A surface O atom (bonded to 3 Al, and to Si of the adsorbate; level with the adsorbate-free surface's top heavy atom) beside reacted trisilylamine (split into H8NSi3 (on Al and O) and H (on Al)) on bare alpha-Al2O3 (0001) (areal coverage of 0.73 per square nanometer) was studied in r²SCAN on r²SCAN+rVV10 geometries (remark: other products may be lower), where its Bader charge on O in the ground state equals -1.67 e and its net Bader charge of the core-ionized oxygen atom, core-hole charge included equals -0.97 e.

Within r²SCAN on r²SCAN+rVV10 geometries, a surface O atom (bonded to H and Si, and to Ga of the adsorbate; donating an H bond to O; 0.2 Å below the adsorbate-free surface's top heavy atom) beside intact adsorbed GaMe3 on SiO2(0001) (α-quartz, 9.7 geminal silanols/nm²) (areal coverage of 0.70 per square nanometer) is found to have a Bader charge on O in the ground state of -1.51 e and a net Bader charge of the core-ionized oxygen atom, core-hole charge included of -0.91 e.

A surface O atom (bonded to 3 Hf, and to Hf of the adsorbate; 1.3 Å below the adsorbate-free surface's top heavy atom) beside the adsorbed product of the step O-Hf(NEtMe)3* → O-HfH(NEtMe)2* + MeN=CHMe (earlier: Hf(NEtMe)4 binds at O-H and loses NEtMe as HNEtMe) on hydroxylated m-HfO2(-111) with terminal and bridging OH coverages of 2.3 and 2.3 nm⁻² (areal coverage of 0.76 per square nanometer) was studied in r²SCAN on r²SCAN+rVV10 geometries (remark: the product may have lower forms), where its Bader charge on O in the ground state equals -1.35 e and its net Bader charge of the core-ionized oxygen atom, core-hole charge included equals -0.83 e.